Simulation summary

HSE03+SOC run on trigonal CoPdSn2 (space group P-3m1, #164), on the lattice of CoCuSn2 finished: calculated band-gap energy = 0.0 eV
PET-OMat-S (machine-learned potential) run on tetragonal Ni2AuGa (space group P4/mmm, #123), -2.4% biaxial strain in the (001) plane (remark: without LO-TO splitting) finished: highest Γ-point phonon frequency = 237 cm^-1
GGA-PBEsol run on SrPtGe3 (space group I4mm), at 5 GPa finished: mean atomic volume = 19 Å^3/atom
GGA-PBEsol run on K2SnSe3 (space group P-1), -1% biaxial strain in the (001) plane finished: strain-induced change in total energy = 0.477 meV per atom, ⟨σ∥⟩ (tension positive) = -0.232 GPa
MACE-MPA-0 (machine-learned potential) run on Li3Mg2BiO6 (space group C2/m) finished: bulk modulus = 94 GPa
GGA-PBEsol run on tetragonal Rb5AuO2Te (space group P4/mmm, #123) finished: mean atomic volume = 33 Å^3/atom
GGA-PBEsol run on tetragonal VTa5Pt2 (space group P-4m2, #115) finished: average DOS within approximately ±0.2 eV of the Fermi level = 1.189 states/eV per atom, spin polarisation in the vicinity of the Fermi level = 8.63 %, Hill shear modulus = 105.5 GPa, modulus of elasticity (Hill average) = 275.9 GPa, C11 = 456.7 GPa, C12 = 132.4 GPa
rVV10 run on In3GaTe2S2 (space group Cm) (remark: doubtful: the gap is so narrow that the bands may be inverted) finished: average electron effective mass = 0.12 m0
GGA-PBEsol run on orthorhombic TiSn3O8 (space group C222, #21) finished: lattice thermal conductivity at room temperature, averaged over x, y and z = 12.52 W/mK, lattice thermal conductivity (κxx + κyy + κzz)/3 at room temperature with one isotope per element = 12.69 W/mK
SevenNet-0 (machine-learned potential) run on tetragonal Pd4CuGaAs (space group P4/mmm, #123) finished: formation energy per atom = -0.4 eV per atom
LAK run on tetragonal PtPdNi2Si2 (space group P4mm, #99) finished: mean atomic volume = 13 Å^3/atom
HSE run on tetragonal InGa2AlP4 (space group P-42m, #111) finished: mean atomic volume = 22 Å^3/atom